an O vacancy near the interface of SiO2 on the polar faces of 4H-SiC (model 3), 3.8 Å into the amorphous SiO2 from interface 1, the Si face, (0001), of 4H-SiC against SiO2, at a site bonded to 2 Si
functional: hybrid DFT (HSE06)
remark: one site in one model; a metastable level; includes a wider rearrangement of the stack; the carrier is trapped on other atoms nearby; its rebonding leaves an atom further out short of a bond; not converged with the cell's size; this method missed its lab check
Fermi level above the 4H-SiC VBM at which charge states +2 and +1 have equal formation energy: 1.71 eV
+2/+1 defect level measured down from the conduction-band bottom of 4H-SiC: 1.42 eV
+2/+1 CTL referenced to the VBM of amorphous SiO2: 4.34 eV
EC − Et (+2/+1, a-SiO2): 3.13 eV